First-principles data

- BeAt2 (C2/c): r²SCAN+D3(BJ) average volume per atom 37.3 Å3/atom
- Ga₄V₂Ag (I4/mmm): DFT (r2SCAN) average volume per atom 15.6 Å3/atom
- Al₃Ni₄Nb₂Ge₃ (I4/mmm), at 20 GPa: DFT-LDA density of states within about 0.4 eV of the Fermi energy 0.333 states/eV per atom
- ZnAgCd (P6̄m2): hybrid DFT (HSE06) computed E_g 0.00 eV
- BaBO₃ (P1): DFT (PBEsol) (remark: doubtful) harmonic mean of the directional hole effective masses 3.485 m_0
- ZnZrSc₂ (P4mm): hybrid DFT (HSE06) computed E_g 0.00 eV
- In2Al3P5 (I-4m2): DFT (r2SCAN) average volume per atom 22.5 Å3/atom
- Mg₅SrAs₄ (P3̄m1): PET-OMat-S+D3(BJ) (machine-learned potential) arithmetic mean of the Voigt and Reuss shear moduli 32.12 GPa, Hill-averaged Young's modulus 80.64 GPa, single-crystal elastic constant C11 99.77 GPa, single-crystal elastic constant C12 43.94 GPa, single-crystal elastic constant C13 29.51 GPa, single-crystal elastic constant C33 91.48 GPa
- Al2PAs (P3m1), +2.4% biaxial strain in the (0001) plane: DFT (PBEsol) computed E_g 1.47 eV
- Nb₃Mo₅ (P4/mmm), on the lattice of Ta5Nb3: hybrid DFT (HSE06) density of states within about 0.2 eV of the Fermi energy 0.459 states/eV per atom
- ZnAg₂Sc₃ (P4/mmm), on the lattice of Sc3Ni2Zn: DFT (PBEsol) minimum optical phonon frequency ω_min at the Γ point (imaginary modes negative) 101.6 1/cm
- PtBa (R3̄m): DFT (r2SCAN) E_form -0.76 eV/atom
- ordered BeBr₁.₅I₀.₂₅Cl₀.₂₅ (P1): PBEsol+D3 computed E_g 5.18 eV
- ordered Cd₀.₂₅Hg₀.₇₅O (Pm), -1% biaxial strain in the (010) plane: r²SCAN+D3(BJ) average volume per atom 15.2 Å3/atom
- HgW₈ (I4/mmm): hybrid DFT (HSE06) computed E_g 0.00 eV
- ordered Ga₀.₅Al₀.₅P (R3m), at 4.5 GPa: SevenNet-l3i5 (machine-learned potential) average volume per atom 19.8 Å3/atom
- ZrSn3TeSe7 (Pm): rVV10 density of states within about 0.4 eV of the Fermi energy 0.410 states/eV per atom, arithmetic mean of the Voigt and Reuss shear moduli 11.79 GPa, Hill-averaged Young's modulus 31.45 GPa, Γ-point frequency of the computational cell's topmost phonon branch 220.9 1/cm, alloy formation enthalpy from the P2/m parent compounds ZrSn₃Se₈ and ZrSn₃Te₈ 5.518 meV atom⁻¹, Poisson's ratio from the Hill-averaged bulk and shear moduli 0.334
- PtRuTiHfSb₂ (Cc): DFT (PBEsol) speed of sound (longitudinal, polycrystalline) 4.755 km s⁻¹, isotropic aggregate V_S 2.444 km s⁻¹, elastic Debye temperature θ_D 301.0 K
- SnZn₂Se₂S₂ (C2): hybrid DFT (HSE06) E_form -0.68 eV/atom
- CdPb₃Te₄ (C2/m): DFT (r2SCAN) (remark: without LO-TO splitting) highest optical phonon frequency at Γ 112 1/cm
- GaLiSeS (I2₁2₁2₁), +1.5% biaxial strain in the (001) plane, other dimensions held: HSEsol (remark: without LO-TO splitting) highest optical phonon frequency at Γ 348 1/cm
- IrAl3 (Pm-3n): DFT (PBEsol) average volume per atom 14.4 Å3/atom
- HgCaF₄ (P4/mmm): hybrid DFT (HSE06) computed E_g 4.22 eV
- TiGeSi₂O₈ (Immm), +1.6% biaxial strain in the (001) plane: DFT (r2SCAN) static dielectric constant 22.6